Calculated properties

Task: estimate the AFQMC on the volume (against r2SCAN) result for TiZn2GeN4 (I-4).
Answer: volume correction ΔV/V from AFQMC 1.4 %

Q: What does AFQMC on the volume (against r2SCAN) give for AlGaO3 (R32)?
A: The volume correction ΔV/V from AFQMC is 0.6 %.

Task: estimate the AFQMC on the volume (against r2SCAN) result for AlB4O6N (F-43m).
Answer: volume correction ΔV/V from AFQMC -0.1 %

Q: What does AFQMC on the volume (against r2SCAN+rVV10) give for BaTe2 (I4/mcm)?
A: The volume correction ΔV/V from AFQMC is -0.3 %.